Task: estimate the DFT-r2SCAN result for SnSi2Ge3C6 (space group Cm).
Answer: calculated band gap 1.45 eV